Calculated properties

acetylacetone (enol) adsorbed on amorphous HfO2 with 6.7 F per nm² (adsorbed without dissociation, 0.84/nm²) was studied in r2SCAN+rVV10 (remark: one small patch, and a learned potential made the glass; the surface is metastable, as it has a lower form), where its shortest O-Hf bond length between adsorbate and surface equals 2.29 Å, its largest change in O–H bond distance upon adsorption equals -0.035 Å, its largest change in C–O bond distance upon adsorption equals 0.017 Å and its largest C-C bond length change, adsorbed minus free molecule equals -0.013 Å.
OH adsorbed on Hf/N-terminated HfN(100) was studied in rev-vdW-DF2 (remark: the program warned about an electronic state), where its minimum adsorbate–surface O–Hf distance equals 1.98 Å and its intra-adsorbate O–H bond length equals 0.96 Å.